crystal & space group & system & functional & remark & result \\
\hline
MgLa$_2$Li$_3$Al$_4$ & P$\bar{4}$m2, tetragonal & - & PET-OMAD-S (machine-learned potential) & without LO-TO splitting & top optical phonon 447 cm⁻¹ \\
Ba$_4$Pd & Fdd2, orthorhombic & - & r2SCAN meta-GGA & - & density of states within about 0.2 eV of the Fermi level 0.823 states/eV per atom \\
TiNb5NiPt & Pmm2 & -1.5% biaxial strain in the (100) plane & HSE06 hybrid DFT & - & calculated band gap 0.0 eV \\
Cu2BiScSe4 & I-42m & - & r2SCAN meta-GGA & - & volume 26 Å³ per atom \\
Co$_3$Fe$_2$RuO$_8$ & Cm, monoclinic & - & PBE+U & - & largest spin moment on one atom 4.170 μB \\
Zr$_8$NiPdGa$_2$ & P422, tetragonal & - & MACE-MPA-0 (machine-learned potential) & without LO-TO splitting & top optical phonon 189 cm⁻¹ \\
Al4SiC4 & P63mc & -3% biaxial strain in the (0001) plane & r2SCAN meta-GGA & - & mean electron mass 0.34 electron masses \\
Zr$_2$N$_2$O & I4/mmm, tetragonal & (100) biaxial strain, ε = +2% & DFT (PBEsol) & - & lattice constant c 11.24 Å; density 4.232 g/cm³; mean distance to the nearest neighbour 2.044 Å; shortest distance from N to its first shell of neighbours 2.141 Å; longest distance from N to its first shell of neighbours 2.173 Å; strain normal to the (100) plane -2.736 % \\
titanium(III) oxychloride & Pmmn, orthorhombic & ε_[010] = -0.75%, uniaxial & r2SCAN+rVV10 & doubtful: the average over energy may be far from the value at the Fermi level itself, and can even change the other way & density of states within about 0.2 eV of the Fermi level 0.507 states/eV per atom \\
PbSnO$_2$ & Pmmn, orthorhombic & - & r2SCAN+rVV10 & - & density 7.150 g/cm³; mean distance to the nearest neighbour 2.118 Å; lattice constant a 3.736 Å; lattice constant b 6.203 Å; lattice constant c 7.174 Å; mean distance from the Pb site to its 6 nearest neighbours 2.537 Å \\
CaCu$_2$Ga & R$\bar{3}$m, rhombohedral & - & HSE06 hybrid DFT & - & density of states within about 0.2 eV of the Fermi level 0.336 states/eV per atom; mean Fermi velocity 8.797 10⁵ m/s; shear modulus (Hill average) 31.41 GPa; Young's modulus (Hill average) 79.30 GPa; elastic constant C11 149.5 GPa; elastic constant C12 48.70 GPa \\
C12H16Cl2AuN4O2 & P-1 & -1.6% biaxial strain in the (001) plane & r2SCAN+D3(BJ) & doubtful: the average over energy may be far from the value at the Fermi level itself, and can even change the other way & density of states within about 0.4 eV of the Fermi level 0.073 states/eV per atom \\
Ti$_2$TaSn & P4$_2$/mmc, tetragonal & (001) biaxial strain, ε = -2% & r2SCAN meta-GGA & - & volume 18 Å³ per atom \\
Ag3YGa2Se6 & I-4 & - & DFT (PBEsol) & - & energy of formation -0.6 eV per atom \\
Zr$_3$S$_2$Te$_2$Se$_2$ & P1, triclinic & P1 atomic arrangement with 60% mixed pairs & r2SCAN+D3(BJ) & - & energy of formation -1.5 eV per atom \\
ZrMo$_2$Se$_4$Te$_2$ & Cm, monoclinic & (010) biaxial strain, ε = +3% & BEEF-vdW & - & density of states within about 0.2 eV of the Fermi level 0.458 states/eV per atom \\